First-principles data

[ωB97M-V//ωB97X-D3(BJ)] the gas-phase dissociation MgCp(tBu)⁺ → Mg(tBu) + Cp⁺ (remark: not checked against measurements): reaction energy for dissociation at 0 K = 4.90 eV
[ωB97M-V//ωB97X-D3(BJ)] gas-phase dissociation ScH(OiPr)2⁺ (rearranged) → ScH(OiPr)⁺ + OiPr (remark: not checked against measurements): reaction energy for dissociation at 0 K = 3.72 eV
[ωB97M-V//ωB97X-D3(BJ)] the gas-phase dissociation CoCp(C4H6)⁺ → Co(C4H6) + Cp⁺, ligand: butadiene (remark: not checked against measurements; the double hybrid and the other functionals disagree; a ground state's spin is unsure): reaction energy for dissociation at 0 K = 5.77 eV
[ωB97M-V//ωB97X-D3(BJ)] the gas-phase dissociation MgCp2(OH2)⁺ → MgCp(OH2)⁺ + Cp (remark: not checked against measurements): reaction energy for dissociation at 0 K = 1.07 eV
[ωB97M-V//ωB97X-D3(BJ)] the gas-phase dissociation MoCl4(thf)2⁻ → MoCl4(thf)⁻ + THF, thf: tetrahydrofuran (remark: not checked against measurements): reaction energy for dissociation at 0 K = 1.02 eV
[ωB97M-V//ωB97X-D3(BJ)] gas-phase dissociation YCl3(py)⁺ → YCl3 + pyridine⁺, py: pyridine (remark: not checked against measurements): reaction energy for dissociation at 0 K = 1.13 eV
[ωB97M-V//ωB97X-D3(BJ)] gas-phase dissociation Hf(NMe2)3(NSi2H6)⁻ → Hf(NMe2)2(NSi2H6) + NMe2⁻ (remark: not checked against measurements; the ion is at best metastable): reaction energy for dissociation at 0 K = 3.41 eV
[ωB97M-V//ωB97X-D3(BJ)] gas-phase process Fe(CO)5⁻ → Fe(CO)4⁻ + CO (parent anion made up of loosely bound fragments) (remark: not checked against measurements; the double hybrid and the other functionals disagree): reaction energy for dissociation at 0 K = 0.09 eV
[ωB97M-V//ωB97X-D3(BJ)] gas-phase dissociation LaH(iPr)2⁻ (rearranged) → LaH(iPr)⁻ (rearranged) + iPr (remark: not checked against measurements): reaction energy for dissociation at 0 K = 2.29 eV
[ωB97M-V//ωB97X-D3(BJ)] gas-phase dissociation Y(NH2)(OiPr)2⁺ → Y(OiPr)2⁺ + NH2 (remark: not checked against measurements): reaction energy for dissociation at 0 K = 1.44 eV
[ωB97M-V//ωB97X-D3(BJ)] gas-phase dissociation Ti(SiMe3)(OMe)3⁻ → Ti(SiMe3)(OMe)2 + OCH3⁻ (remark: not checked against measurements): reaction energy for dissociation at 0 K = 3.60 eV
[ωB97M-V//ωB97X-D3(BJ)] gas-phase dissociation ScCl3(SMe2)⁻ → ScCl2(SMe2)⁻ (as loosely held pieces) + Cl (remark: not checked against measurements): reaction energy for dissociation at 0 K = 5.58 eV
[ωB97M-V//ωB97X-D3(BJ)] gas-phase dissociation Hf(NMe2)3(SMe)⁺ → Hf(NMe2)3⁺ + SMe (remark: not checked against measurements): reaction energy for dissociation at 0 K = 2.12 eV
[ωB97M-V//ωB97X-D3(BJ)] gas-phase dissociation Ti(CH2Ph)Cl3⁺ → TiCl3 + CH2Ph⁺ (remark: not checked against measurements): reaction energy for dissociation at 0 K = 0.67 eV
[ωB97M-V//ωB97X-D3(BJ)] gas-phase dissociation ScEt2(NH2)⁻ (rearranged) → ScEt(NH2) + C2H5⁻ (remark: not checked against measurements): reaction energy for dissociation at 0 K = 3.31 eV
[ωB97M-V//ωB97X-D3(BJ)] gas-phase dissociation Se(tBu)2⁻ (in loosely held pieces) → Se(tBu) + tBu⁻ (remark: not checked against measurements; the ion is at best metastable): reaction energy for dissociation at 0 K = 2.26 eV
[ωB97M-V//ωB97X-D3(BJ)] the gas-phase dissociation AlMe2(PH3)⁻ (in loosely held pieces) → AlMe(PH3) + CH3⁻ (remark: not checked against measurements): reaction energy for dissociation at 0 K = 2.67 eV
[ωB97M-V//ωB97X-D3(BJ)] the gas-phase dissociation YCl2(NEt2)⁺ → YCl2⁺ + NEt2 (remark: not checked against measurements): reaction energy for dissociation at 0 K = 2.82 eV
[ωB97M-V//ωB97X-D3(BJ)] gas-phase dissociation CoCp(CO)(CNMe)⁺ → CoCp(CO)⁺ + CNMe, CNMe: methyl isocyanide (remark: not checked against measurements; the double hybrid and the other functionals disagree; a ground state's spin is unsure): reaction energy for dissociation at 0 K = 2.44 eV
[ωB97M-V//ωB97X-D3(BJ)] gas-phase dissociation BBr3(NHMe2)⁺ → BBr3 + HNMe2⁺ (remark: not checked against measurements): reaction energy for dissociation at 0 K = 0.73 eV
[ωB97M-V//ωB97X-D3(BJ)] gas-phase dissociation Pt(CO)3(CNMe)⁺ → Pt(CO)2(CNMe)⁺ + CO, CNMe: methyl isocyanide (remark: not checked against measurements; far from the other functionals): reaction energy for dissociation at 0 K = 0.59 eV
[ωB97M-V//ωB97X-D3(BJ)] the gas-phase dissociation InMe2(iPr-amd)⁺ → InMe(iPr-amd)⁺ + CH3, iPr-amd: N,N'-diisopropylacetamidinato (remark: not checked against measurements): reaction energy for dissociation at 0 K = 1.05 eV
[ωB97M-V//ωB97X-D3(BJ)] gas-phase dissociation of GeCl3(NiPr2)⁺ into GeCl3 + rearranged NiPr2⁺ (remark: not checked against measurements; the ion is at best metastable): reaction energy for dissociation at 0 K = -0.48 eV
[ωB97M-V//ωB97X-D3(BJ)] the gas-phase dissociation Mg(OH)(acac)⁺ → Mg(OH) + acac⁺ (rearranged), acac: acetylacetonato (remark: not checked against measurements): reaction energy for dissociation at 0 K = 4.98 eV
[ωB97M-V//ωB97X-D3(BJ)] gas-phase dissociation Nb(O)Et3⁻ → Nb(O)Et2⁻ (rearranged) + C2H5 (remark: not checked against measurements; a ground state's spin is unsure): reaction energy for dissociation at 0 K = 2.69 eV
[ωB97M-V//ωB97X-D3(BJ)] gas-phase dissociation CoFCl(tmeda)⁺ → CoCl(tmeda)⁺ + F, tmeda: tetramethylethylenediamine (remark: not checked against measurements): reaction energy for dissociation at 0 K = 2.94 eV
[ωB97M-V//ωB97X-D3(BJ)] gas-phase dissociation Sb(tBu)Cl2⁻ → SbCl2⁻ + tBu (remark: not checked against measurements; a ground state's spin is unsure): reaction energy for dissociation at 0 K = 1.81 eV
[ωB97M-V//ωB97X-D3(BJ)] gas-phase dissociation BCl2(iPr-amd)⁻ → BCl(iPr-amd)⁻ + Cl, iPr-amd: N,N'-diisopropylacetamidinato (remark: not checked against measurements): reaction energy for dissociation at 0 K = 4.03 eV
[ωB97M-V//ωB97X-D3(BJ)] gas-phase dissociation GaMe2(iPr-amd)⁻ → GaMe2⁻ + iPr-amd, iPr-amd: N,N'-diisopropylacetamidinato (remark: not checked against measurements; the ion is at best metastable; a dipole-bound anion wouldn't show in this basis): reaction energy for dissociation at 0 K = 2.44 eV
[ωB97M-V//ωB97X-D3(BJ)] gas-phase dissociation Pt(C2Me2)(CO)2⁺ → Pt(C2Me2)(CO) + CO⁺, C2Me2: 2-butyne (remark: not checked against measurements): reaction energy for dissociation at 0 K = 7.52 eV